First-principles data

| compound | symmetry | functional | mean atomic volume [Å³ per atom] |
|---|---|---|---|
| stannite Cu2MnSnS4 | I-42m | MACE-MPA-0 (machine-learned potential) | 20.6 |